Simulation summary

TiS2 [R-3m, #166] (scheme: MBD-FI, parts: layers) was studied in HSE06+TS (on r²SCAN+rVV10's structures, with its gain from restacking), where its exfoliation energy from HSE06 with the Tkatchenko–Scheffler correction equals 32.0 meV Å⁻².
Sb2Si3O9 [P63/m, #176] (scheme: MBD-FI, parts: layers) was studied in HSE06+TS (on r²SCAN+D4's structures), where its exfoliation energy from HSE06 with the Tkatchenko–Scheffler correction equals 40.09 meV Å⁻².